Computed values

| formula | system | functional | H–Al distance for the 2 nearest Al atoms among the neighbors of H and of its initial site [Å] | H–Al bond-stretching force constant k (2 closest Al among the neighbours of H and of its original site) [eV/Å²] | H···Al contact distance for the 3rd to 4th closest of the Al atoms adjacent to H or to its site before relaxation [Å] | longitudinal spring constant between hydrogen and its 3rd through 4th nearest aluminum atoms among the neighbors of its relaxed and initial positions [eV/Å²] |
|---|---|---|---|---|---|---|
| AlAs | hydrogen replacing arsenic, charge +2, H relaxed off the site | DFT-PBEsol | 1.92 | 0.6 | 3.65 | -0.2 |